Simulation summary

1. Cs2Sc2UTe6 (C2/m): r²SCAN+rVV10 net moment 0.00 μB per atom
2. epsilon-iron carbide: DFT-r2SCAN net moment 1.75 μB per atom [lab value: Fe3C (cementite, Pnma): saturation moment per atom 1.2 μB (291 K, average per Fe atom at 18 C)]
3. Rb2Rh2USe6 (C2/m): r²SCAN+rVV10 net moment 0.00 μB per atom
4. Ac5W2O12 (P1, triclinic): r²SCAN+U net moment 0.00 μB per atom